First-principles data

Task: estimate the r²SCAN+rVV10 result for zinc blende GaN with Ca on 16.7% of the cation sites and Hf on 16.7% of the cation sites (stress-free, one quasi-random Ga32Ca8Hf8N48 cell) (remark: not checked against measurements).
Answer: relative energy with respect to the wurtzite phase 47.7 meV per formula unit

Task: estimate the r2SCAN result for layered hexagonal (held flat) AlN with Ca on 8.33% of the cation sites and Hf on 8.33% of the cation sites (stress-free, one quasi-random Al40Ca4Hf4N48 cell) (remark: not checked against measurements).
Answer: relative energy with respect to the wurtzite phase 200.9 meV per formula unit

Q: What does r²SCAN+rVV10 give for zinc blende Al0.75Sc0.25N doped with 4.17% Gd on the cation sites (fully relaxed Al34Sc12Gd2N48 supercell, one special quasi-random structure) (remark: not checked against measurements)?
A: The relative energy with respect to the wurtzite phase is 113.3 meV per formula unit.

Task: estimate the HSE06 on r²SCAN+rVV10 geometries result for layered hexagonal phase of GaN with germanium on 12.5% of the cation sites and a compensating cation-vacancy concentration of 4.17% of those sites, constrained to stay flat (fully relaxed Ga40Ge6N48 supercell, one special quasi-random structure) (remark: not checked against measurements).
Answer: relative energy with respect to the wurtzite phase 425.6 meV per formula unit

Task: estimate the LDA result for zinc blende Al0.83Sc0.17N with La on 2.08% of the cation sites (stress-free, one quasi-random Al39Sc8LaN48 cell) (remark: not checked against measurements).
Answer: relative energy with respect to the wurtzite phase 72.1 meV per formula unit

Task: estimate the LDA result for Ca-Si codoped zincblende AlN with 12.5% and 12.5% of the cations replaced, respectively (fully relaxed Al36Ca6Si6N48 supercell, one special quasi-random structure) (remark: not checked against measurements).
Answer: relative energy with respect to the wurtzite phase 26.5 meV per formula unit

Task: estimate the r²SCAN+rVV10 result for Mg-V codoped zincblende AlN with 33.3% and 16.7% of the cations replaced, respectively (fully relaxed Al24Mg16V8N48 supercell, one special quasi-random structure) (remark: not checked against measurements).
Answer: relative energy with respect to the wurtzite phase 45.5 meV per formula unit

Task: estimate the r2SCAN result for zinc blende GaN with Zn on 25% of the cation sites and Nb on 12.5% of the cation sites (stress-free, one quasi-random Ga30Zn12Nb6N48 cell) (remark: not checked against measurements).
Answer: relative energy with respect to the wurtzite phase 42.0 meV per formula unit

Q: What does PBEsol give for NaCl-type AlN with Si on 12.5% of cation sites, compensated by 4.17% cation-site vacancies (fully relaxed Al40Si6N48 supercell, one special quasi-random structure) (remark: the same calculation in r2SCAN+rVV10 missed its lab check)?
A: The relative energy with respect to the wurtzite phase is 219.5 meV per formula unit.

Task: estimate the r²SCAN+rVV10 result for layered hexagonal phase of Al0.75Sc0.25N with germanium on 12.5% of the cation sites and a compensating cation-vacancy concentration of 4.17% of those sites, constrained to stay flat (fully relaxed Al28Sc12Ge6N48 supercell, one special quasi-random structure) (remark: not checked against measurements).
Answer: relative energy with respect to the wurtzite phase 153.2 meV per formula unit

Task: estimate the PBEsol result for 16.7 cation% Sc-doped layered hexagonal GaN (buckling suppressed, dopants filling complete columns parallel to c) (Ga40Sc8N48 cell at its equilibrium lattice parameters) (remark: not checked against measurements).
Answer: relative energy with respect to the wurtzite phase 322.1 meV per formula unit

Task: estimate the r²SCAN+rVV10 result for layered hexagonal phase of GaN with zirconium on 12.5% of the cation sites and a compensating cation-vacancy concentration of 4.17% of those sites, constrained to stay flat (fully relaxed Ga40Zr6N48 supercell, one special quasi-random structure) (remark: not checked against measurements).
Answer: relative energy with respect to the wurtzite phase 309.6 meV per formula unit

Task: estimate the HSE06 on r²SCAN+rVV10 geometries result for NaCl-type AlN with Zr on 6.25% of cation sites, compensated by 2.08% cation-site vacancies (fully relaxed Al44Zr3N48 supercell, one special quasi-random structure) (remark: the same calculation in r2SCAN+rVV10 missed its lab check).
Answer: relative energy with respect to the wurtzite phase 239.8 meV per formula unit

Task: estimate the HSE06 on r²SCAN+rVV10 geometries result for zinc blende Al0.67Sc0.33N doped with 8.33% B on the cation sites (fully relaxed Al28Sc16B4N48 supercell, one special quasi-random structure) (remark: not checked against measurements).
Answer: relative energy with respect to the wurtzite phase 123.9 meV per formula unit

Task: estimate the r²SCAN+rVV10 result for AlN:Ca,Hf (25 and 25 cat%, respectively), layered hexagonal structure with the layers fixed flat (fully relaxed Al24Ca12Hf12N48 supercell, one special quasi-random structure) (remark: not checked against measurements).
Answer: relative energy with respect to the wurtzite phase 101.6 meV per formula unit

Task: estimate the r2SCAN result for layered hexagonal (held flat) Al0.75Sc0.25N with Mg on 12.5% of the cation sites and compensating vacancies on 4.17% of the N sites (stress-free, one quasi-random Al30Sc12Mg6N46 cell) (remark: not checked against measurements).
Answer: relative energy with respect to the wurtzite phase 53.9 meV per formula unit